Simulation summary

Q: What does RPBE give for copper diffusion along the Σ=5 (001) twist boundary of face-centred cubic Ir (remark: the same calculation in r2SCAN missed its lab check)?
A: The E_m of the Cu–vacancy complex on Ir sites, ∥ [310] is 1.06 eV, the E_m of the Cu–vacancy complex on Ir sites, ∥ [-130] is 1.08 eV, the Cu interstitial(cy) migration barrier along [310] is 1.10 eV and the Cu interstitial(cy) migration barrier along [-130] is 1.10 eV.

Q: What does RPBE give for Cu atom migration along the coincidence-matched Ir(111)/TiN(111) heterointerface with Ti-terminated TiN (commensurate 16:13 interface supercell, rotated 13.9°, TiN strained 0.8%/0.8%) (remark: the same calculation in r2SCAN missed its lab check; an idealized interface; metastable, as the host can rebuild around the defect)?
A: The E_m of the Cu–vacancy complex on Ir sites, ∥ [-101] is 2.35 eV and the E_m of the Cu–vacancy complex on Ir sites, ∥ [1-21] is 2.35 eV.